DFT results

Formula	Case	Theory	Remark	Result
gallium(III) nitride (GaN)	Mn-on-Ga substitution paired with the H interstitial (Mn_Ga–H_i), charge 0, spin 5/2, about C3v symmetry, nucleus: N with 4 Ga at 1.99 to 2.00 Å and 1 Mn at 2.46 Å, 2.46 Å from the atom with the most spin	r2SCAN on HSE06 geometries	-	¹⁴N NQCC 0.37 MHz; site spin magnetisation (Voronoi-cell integration) 0.073 electrons
aluminum nitride (AlN)	Sc-on-Al substitution paired with an Y-on-Al substitution (Sc_Al–Y_Al), charge -1, spin 1/2, about C1 symmetry, nucleus: N with 4 Al at 1.87 to 1.93 Å, 3.62 Å from the atom with the most spin	r2SCAN on HSE06 geometries	the sign means little, as η is near 1	¹⁴N NQCC 0.13 MHz